DFT results

Sr₃V₂O₈ (R3̄m) was studied in PBEsol, where its bulk modulus equals 90 GPa.
Ti₃GaN₂ (P6₃/mmc) was studied in PBEsol, where its bulk modulus equals 195 GPa.
Within MACE-MPA-0 (machine-learned potential), HfW₂TaC₄ (C2/m) is found to have a bulk modulus of 344 GPa.
Within r2SCAN, MgSc₂GeO₆ (R3) (lattice parameters set to MgSc₂HfO₆ values) is found to have a bulk modulus of 115 GPa.
Within MACE-MPA-0 (machine-learned potential), V4N (Pm-3m) is found to have a bulk modulus of 197 GPa.
MgSc₂SnO₆ (P6̄m2) was studied in SevenNet-0 (machine-learned potential), where its bulk modulus equals 150 GPa.
CoPdGeSi3 (R3m) was studied in r2SCAN, where its bulk modulus equals 146 GPa.
Within r2SCAN, V2Mn3CoSn2 (R3m) is found to have a bulk modulus of 217 GPa.
C₄H₁₂AgN₂O₆ (C2/c) was studied in r2SCAN+D3(BJ), where its bulk modulus equals 26 GPa.
Within PET-MAD-S 1.6 (machine-learned potential), Be₈HfNb₃ (Fmmm) is found to have a bulk modulus of 140 GPa.
ScRuZn₅ (P4/mmm) (lattice parameters set to ScRuAl₅ values) was studied in PET-OMat-S (machine-learned potential), where its bulk modulus equals 79 GPa.
Within r2SCAN, MgZrPd (P-62m) is found to have a bulk modulus of 109 GPa.
Within PET-OMat-S (machine-learned potential), Mn₃NiAl₄ (C2/m) (remark: doubtful: it relaxed to a cell whose proportions differ from the given one's by over 8%) is found to have a bulk modulus of 118 GPa.
gadolinium iron garnet (Gd₃Fe₅O₁₂) was studied in PET-OMat-S (machine-learned potential), where its bulk modulus equals 144 GPa.
Within PBEsol, B2 ScAu is found to have a bulk modulus of 118 GPa.
Within PBEsol, Ba₂SrInO (P4/mmm) is found to have a bulk modulus of 38 GPa.